We ran r2SCAN molecular dynamics on one impact of a neutral 8 eV He atom on clean W(100) (incident along the normal, on a line that passes 1.41 Å from W at the top and 1.74 Å from W at the top, slab at 0 K) (remark: one trajectory, not a mean) and found that its deepest penetration of the helium projectile beneath the uppermost slab atom (negative if it stays above that atom) is 0.12 Å and its projectile–W distance of closest approach is 1.43 Å.